Calculations on Ti4Ge2N7 (space group R-3m) with DFT (r2SCAN) yield a volume of 10.7 Å³ per atom.
Calculations on CdPd5S (space group P4/mmm) with DFT (r2SCAN) yield a volume of 15.7 Å³ per atom.
Calculations on Tc3ReSc2(10-11) surface (space group P6_3/mmc) with DFT (r2SCAN) yield a surface energy of 2.52 J/m².
Calculations on ZnHg2LaBa2 (space group P4/mmm) with DFT (r2SCAN) yield a net magnetic moment of 0.00 μB per atom.
With hybrid DFT (HSE06), we obtain for Mg3K6As4S14 (space group I2_13) a volume of 27.8 Å³ per atom.
With r²SCAN, harmonic, we obtain for Be2B2O5 (space group Pna2_1) a lowest optical phonon at Γ (negative if imaginary) by r2SCAN of 148 cm⁻¹, a highest phonon at Γ without the LO shift by r2SCAN of 1231 cm⁻¹, a lowest phonon among the waves that double the cell (negative if imaginary) by r2SCAN of 85 cm⁻¹, a most imaginary phonon (negative, or 0 if there is none) by r2SCAN of 0 cm⁻¹, a top of the phonon spectrum by r2SCAN of 1254 cm⁻¹ and a mean phonon frequency by r2SCAN of 686 cm⁻¹.
Calculations on BiTlSe2 (space group P4/mmm) with G0W0 from r²SCAN yield a lifetime of electrons at 2 eV by G0W0 of 4.8 fs, an inelastic mean free path of electrons at 2 eV by G0W0 of 6.9 nm, an inelastic mean free path of electrons at 5 eV by G0W0 of 1.8 nm, a lifetime of holes at 2 eV by G0W0 of 7.1 fs and an inelastic mean free path of holes at 2 eV by G0W0 of 4.2 nm.
With r²SCAN+U, we obtain for VGaO4 (space group P-1) a bulk modulus of 104 GPa.
With DFT (r2SCAN), we obtain for Co3RhO6 (space group R3) a density of 6.96 g/cm³, an energy above competing phases of 49 meV/atom and a cohesive energy of 4.83 eV/atom.
With r²SCAN+rVV10, we obtain for Pd3Cu6Te5 (space group I4/mmm) a net magnetic moment of 0.00 μB per atom.
Calculations on HfTaWB2 (space group P4/mbm) with DFT (r2SCAN) yield a volume of 12.7 Å³ per atom.
Calculations on Ba4LiGe2ON5(1-11) surface (space group P-1) with DFT (r2SCAN) yield a surface energy of 0.57 J/m².
With DFT (r2SCAN), we obtain for OsRuReB6(01-12) surface (space group P-3m1) a surface energy of 2.98 J/m².
Calculations on CaCdSi (space group F-43m) with r²SCAN+rVV10 yield a volume of 24.4 Å³ per atom.
With r²SCANh, we obtain for dolomite-type BaTiB2O6 a theoretical band gap of 3.89 eV.
With DFT (r2SCAN), we obtain for BiNa2SbSe4 (space group C2) a formation energy of -0.79 eV per atom.
With r²SCAN+rVV10, we obtain for CaSr2P2 (space group Cmc2_1) a density of 3.10 g/cm³, an energy above competing phases of 23 meV/atom and a cohesive energy of 3.93 eV/atom.
Calculations on wurtzite BeS(21-30) surface (space group P6_3mc) with DFT (r2SCAN) yield a surface energy of 0.65 J/m².
With Boltzmann equation in PET-MAD, on a structure that the potential relaxed and DFT didn't, we obtain for GaCuGe2P4 (space group I-42m) (temperature: 300) a share of the lattice thermal conductivity that is tunnelling between modes at 300 K by the Boltzmann equation in a learned potential of 0.44 %, a share of the heat-carrying phonons' scattering that is by four-phonon collisions at 300 K by the Boltzmann equation in a learned potential of 14.4 %, a free path beyond which half of the heat is carried at 300 K by the Boltzmann equation in a learned potential of 398.2 nm, a lattice thermal conductivity along a at 300 K by the Boltzmann equation in a learned potential of 38.19 W/(m K), a lattice thermal conductivity along b at 300 K by the Boltzmann equation in a learned potential of 38.19 W/(m K) and a lattice thermal conductivity along c at 300 K by the Boltzmann equation in a learned potential of 36.41 W/(m K).
With DFT (r2SCAN), we obtain for the (103) surface of Y4BiO4Te (space group P4/mmm) a work function of 3.29 eV.
Calculations on VNa3F6 (space group Ia-3) with hybrid DFT (HSE06) (remark: the magnetic order is undecided) yield a largest atomic moment of 1.56 μB, a magnetisation of 0.17 T and a lead of parallel spins over the best other order of 0.0 meV per magnetic atom.
With hybrid DFT (HSE06), we obtain for Ti3ZrO8 (space group P2/c) a volume of 10.4 Å³ per atom.
Calculations on BeCsB3O6 (space group Pna2_1) with DFT (r2SCAN) yield a largest longitudinal piezoelectric stress coefficient of 0.22 C/m², a largest longitudinal piezoelectric strain coefficient of 9.9 pC/N, a largest longitudinal piezoelectric voltage coefficient of 212.6 mV m/N, a largest piezoelectric shear coefficient of 18.2 pC/N, a hydrostatic piezoelectric coefficient of 2.9 pC/N and a largest coupling of a longitudinal thickness vibration of 1.7 %.
Calculations on Rh2MnO4 (space group P2/m) with Boltzmann equation in the hybrid HSE06 (remark: without scattering by spins) yield a ratio of the best direction's lattice thermal conductivity to the worst's at 300 K by the Boltzmann equation in HSE06 of 4.84, a lattice thermal conductivity in its worst direction at 300 K by the Boltzmann equation in HSE06 of 3.04 W/(m K) and a mean lattice thermal conductivity in HSE06 at 300 K of 10.0 W/(m K).